We ran r2SCAN+rVV10 on a Mo$_{2}$O$_{10}$TiZr(001) slab (space group P-1) and found that its semi-local DFT ionization potential (IP) is 9.03 eV and its electron affinity at the semilocal level is 6.65 eV.
We ran r2SCAN+rVV10 on a BiF$_{6}$In(01-12) slab (space group R-3) (atoms: as cut) and found that its semi-local DFT ionization potential (IP) is 10.27 eV and its electron affinity at the semilocal level is 5.49 eV.
We ran r2SCAN+rVV10 on the (001) surface of W2Mo7Se5S61 (space group P1) (against: water) and found that its semi-local DFT ionization potential (IP) is 5.92 eV and its electron affinity at the semilocal level is 4.00 eV.
When a lithium bismuthate(0001) slab (space group R-3) (atoms: as cut) is calculated with r2SCAN+rVV10, the semi-local DFT ionization potential (IP) is 6.09 eV and the electron affinity at the semilocal level is 4.37 eV.
When an AsBeIZn(010) slab (space group Cc) (against: water) is calculated with r2SCAN+rVV10 (remark: a learned potential puts a cut that couldn't be used 0.08 J/m² lower), the semi-local DFT ionization potential (IP) is 5.66 eV and the electron affinity at the semilocal level is 3.30 eV.
When a BaGeN$_{2}$(010) slab (space group Cmce) (atoms: as cut) is calculated with r2SCAN+rVV10, the semi-local DFT ionization potential (IP) is 1.79 eV and the electron affinity at the semilocal level is -0.92 eV.
We ran r2SCAN+rVV10 on an O$_{4}$SbSc(102) slab (space group P2/c) and found that its semi-local DFT ionization potential (IP) is 8.01 eV and its electron affinity at the semilocal level is 5.08 eV.
We ran r2SCAN+rVV10 on a GaLi$_{4}$S$_{8}$SbZn$_{2}$(100) slab (space group C2) and found that its semi-local DFT ionization potential (IP) is 6.76 eV and its electron affinity at the semilocal level is 5.04 eV.
We ran r2SCAN+rVV10 on a niobium oxide trifluoride(100) slab (space group Cmcm) and found that its semi-local DFT ionization potential (IP) is 9.97 eV and its electron affinity at the semilocal level is 6.92 eV.
When a NaTe$_{2}$Y(10-14) slab (space group R-3m) is calculated with r2SCAN+rVV10 (remark: about 1.7 eV less on a face of like energy), the semi-local DFT ionization potential (IP) is 4.99 eV and the electron affinity at the semilocal level is 3.51 eV.
We ran r2SCAN+rVV10 on a CuK$_{2}$LiTe$_{2}$(001) slab (space group P-4m2) and found that its semi-local DFT ionization potential (IP) is 2.29 eV and its electron affinity at the semilocal level is 0.61 eV.
When the (103) surface of La2O2Te (space group I4/mmm) is calculated with r2SCAN (remark: about 1.9 eV more on a face of like energy), the semi-local DFT ionization potential (IP) is 4.20 eV and the electron affinity at the semilocal level is 1.74 eV.
We ran r2SCAN+rVV10 on a S$_{4}$SeZn$_{5}$(210) slab (space group I-4) and found that its semi-local DFT ionization potential (IP) is 6.25 eV and its electron affinity at the semilocal level is 3.73 eV.
When the (101) surface of CsAg2VO4 (space group I-42m) (against: CdTe) is calculated with r2SCAN+rVV10 (remark: about 1.4 eV more on a face of like energy), the semi-local DFT ionization potential (IP) is 3.97 eV and the electron affinity at the semilocal level is 2.06 eV.
We ran r2SCAN+rVV10 on a Rb$_{4}$SSe(101) slab (space group P4/mmm) and found that its semi-local DFT ionization potential (IP) is 3.10 eV and its electron affinity at the semilocal level is 0.94 eV.
We ran r2SCAN+rVV10 on a CsLiO(001) slab (space group P4/nmm) and found that its semi-local DFT ionization potential (IP) is 1.44 eV and its electron affinity at the semilocal level is -1.17 eV.
When the (100) surface of SiAsS (space group Pnna) (against: water) is calculated with r2SCAN+rVV10, the semi-local DFT ionization potential (IP) is 6.00 eV and the electron affinity at the semilocal level is 3.50 eV.
When a GaO$_{3}$Sc(102) slab (space group Pnma) (against: SiC) is calculated with r2SCAN (remark: about 0.6 eV less on a face of like energy), the semi-local DFT ionization potential (IP) is 7.77 eV and the electron affinity at the semilocal level is 2.57 eV.
We ran r2SCAN+rVV10 on the (111) surface of RbY3F10 (space group Fm-3m) and found that its semi-local DFT ionization potential (IP) is 8.84 eV and its electron affinity at the semilocal level is 1.21 eV.
When the (100) surface of CsSc3Nb2W2O16 (space group P2/c) is calculated with r2SCAN, the semi-local DFT ionization potential (IP) is 3.41 eV and the electron affinity at the semilocal level is -0.39 eV.
When a FHInN(100) slab (space group P2$_{1}$2$_{1}$2$_{1}$) is calculated with r2SCAN+rVV10, the semi-local DFT ionization potential (IP) is 6.92 eV and the electron affinity at the semilocal level is 4.41 eV.
When a F$_{7}$GaNi(001) slab (space group P-1) is calculated with r2SCAN+rVV10 (remark: a learned potential puts a cut that couldn't be used 0.12 J/m² lower), the semi-local DFT ionization potential (IP) is 10.76 eV and the electron affinity at the semilocal level is 9.94 eV.
When the (11-20) surface of AlSiCN (space group P3m1) (against: TiO2) is calculated with r2SCAN+rVV10, the semi-local DFT ionization potential (IP) is 4.42 eV and the electron affinity at the semilocal level is 2.98 eV.
When a BaCu$_{2}$S$_{4}$Ti(001) slab (space group P222$_{1}$) is calculated with r2SCAN+rVV10, the semi-local DFT ionization potential (IP) is 2.70 eV and the electron affinity at the semilocal level is 1.22 eV.
When a carborundum(010) slab (space group Pbam) (against: water) is calculated with r2SCAN+rVV10, the semi-local DFT ionization potential (IP) is 5.84 eV and the electron affinity at the semilocal level is 3.20 eV. Experiment gives SiC (4H, P63mc) an electron affinity of 3.1 eV. Experiment gives SiC (phase not stated) an ionisation energy of 6.5 eV (approximate value).
When an Al$_{2}$CsNaS$_{2}$Te$_{2}$(11-1) slab (space group C2/c) (against: water) is calculated with r2SCAN+rVV10 (remark: a learned potential puts a cut that couldn't be used 0.18 J/m² lower), the semi-local DFT ionization potential (IP) is 5.02 eV and the electron affinity at the semilocal level is 2.55 eV.
When the (001) surface of RbPb2I4Br (space group I4/mcm) (against: water) is calculated with r2SCAN+rVV10 (remark: about 0.9 eV more on a face of like energy; the crystal distorts in a learned potential), the semi-local DFT ionization potential (IP) is 5.25 eV and the electron affinity at the semilocal level is 2.57 eV.
We ran r2SCAN on the (10-10) surface of wurtzite AlAs (space group P63mc) and found that its semi-local DFT ionization potential (IP) is 5.54 eV and its electron affinity at the semilocal level is 3.42 eV. In the lab, AlAs (F-43m) shows an ionisation energy of 6 eV. In the lab, AlAs (zincblende, F-43m) shows an electron affinity of 3.5 eV (298 K).
We ran r2SCAN+rVV10 on the (110) surface of ZnGaIO6 (space group P42nm) and found that its semi-local DFT ionization potential (IP) is 8.80 eV and its electron affinity at the semilocal level is 7.41 eV.
We ran r2SCAN+rVV10 on a silver(I) chloride(010) slab (space group Cmcm) (remark: about 0.5 eV more on a face of like energy; the crystal distorts in a learned potential) and found that its semi-local DFT ionization potential (IP) is 6.85 eV and its electron affinity at the semilocal level is 5.33 eV. Experiment gives AgCl (Fm-3m) an ionisation energy of 6 eV (photoemission threshold) and an electron affinity of 3 eV.
We ran r2SCAN+rVV10 on a (001)-oriented triclinic Sr4YBi2AlO12 surface (space group P-1) (against: water) (remark: from the mean of two faces 1.7 eV apart) and found that its semi-local DFT ionization potential (IP) is 5.18 eV and its electron affinity at the semilocal level is 3.15 eV.
We ran r2SCAN+rVV10 on a HgIO$_{6}$Sc(0001) slab (space group P-31c) and found that its semi-local DFT ionization potential (IP) is 7.59 eV and its electron affinity at the semilocal level is 6.06 eV.